Calculations on RuZrBiO6 [P312] (temperature: 300) with HSE yield a HSE06-BTE ratio of four-phonon to total scattering for heat-conducting modes at T = 300 K of 19.0 % and a phonon mean free path at 50% cumulative lattice thermal conductivity at 300 K (BTE, HSE06) of 1.5 nm.

Calculations on FeCu2Na3O6 [C2/m] (temperature: 300, grain: 50) with HSE yield a HSE06-BTE ratio of four-phonon to total scattering for heat-conducting modes at T = 300 K of 15.7 %, a phonon mean free path at 50% cumulative lattice thermal conductivity at 300 K (BTE, HSE06) of 11.3 nm and a fraction of bulk lattice thermal conductivity retained at a grain size of 50 nm at 300 K (HSE06) of 74.1 %.

Calculations on Ag2HgGeTe4 [I-42m] (temperature: 300) with HSE yield a HSE06-BTE ratio of four-phonon to total scattering for heat-conducting modes at T = 300 K of 28.6 % and a phonon mean free path at 50% cumulative lattice thermal conductivity at 300 K (BTE, HSE06) of 56.0 nm.

Calculations on CoAs2O6 [P-31m] (temperature: 300) with HSE yield a HSE06-BTE ratio of four-phonon to total scattering for heat-conducting modes at T = 300 K of 6.0 % and a phonon mean free path at 50% cumulative lattice thermal conductivity at 300 K (BTE, HSE06) of 40.3 nm.

Calculations on GaCaP [Cmcm] (temperature: 300, grain: 20) with HSE yield a HSE06-BTE ratio of four-phonon to total scattering for heat-conducting modes at T = 300 K of 4.5 % and a phonon mean free path at 50% cumulative lattice thermal conductivity at 300 K (BTE, HSE06) of 32.8 nm.

Calculations on Sn5Te6 [R-3m] with HSE06+D3 yield a HSE06-BTE ratio of four-phonon to total scattering for heat-conducting modes at T = 300 K of 8.7 %, a phonon mean free path at 50% cumulative lattice thermal conductivity at 300 K (BTE, HSE06) of 21.5 nm and a HSE06 isotope effect P = κ_pure/κ_nat − 1 on the lattice thermal conductivity at 300 K of 1.2 %.

Calculations on CrMnF5 [C2/c] (temperature: 300) with HSE yield a HSE06-BTE ratio of four-phonon to total scattering for heat-conducting modes at T = 300 K of 25.3 % and a phonon mean free path at 50% cumulative lattice thermal conductivity at 300 K (BTE, HSE06) of 2.4 nm.

With HSE, we obtain for Mg3Cr2O7 [Cmc21] (temperature: 300) a HSE06-BTE ratio of four-phonon to total scattering for heat-conducting modes at T = 300 K of 11.7 % and a phonon mean free path at 50% cumulative lattice thermal conductivity at 300 K (BTE, HSE06) of 26.9 nm.